First-principles data

At the linear response in PBEsol level, B2Ca (space group P6/mmm) shows an electron-phonon coupling λ of 0.78.